Task: estimate the PBEsol result for MnNi3Se6 (space group R-3).
Answer: density of states within about 0.4 eV of the Fermi level 0.656 states/eV per atom, spin polarisation near the Fermi level -7.87 %, largest spin moment on one atom 2.241 μB and energy of mixing from Ni2Se3 and Mn2Se3 in the R-3 structure 2.938 meV/atom

Q: What does vdW-DF-cx give for a Zn atom occupying a Ge lattice site in Sc4Ir7Ge6 (space group Im-3m) (1 in every 12 substituted)?
A: The density of states within about 0.4 eV of the Fermi level is 0.437 states/eV per atom.

Task: estimate the PBEsol result for TiFePt2 (space group P4/mmm) (remark: doubtful).
Answer: density of states within about 0.4 eV of the Fermi level 0.554 states/eV per atom, spin polarisation near the Fermi level -73.42 % and largest spin moment on one atom 2.281 μB

Task: estimate the HSEsol result for a Rh atom occupying a Bi lattice site in anti-ThCr2Si2-type La2BiO2 (1 in every 5 substituted).
Answer: density of states within about 0.4 eV of the Fermi level 0.148 states/eV per atom